Calculated properties

PtLa2O4 (I4/mmm, no. 139), at 2 gigapascals / PBE / mean atomic volume: 15.0 Å³/atom
Fe2GeS4 (Fd-3m, no. 227), (001) plane strained biaxially by +0.8% / PBEsol / mean atomic volume: 16.0 Å³/atom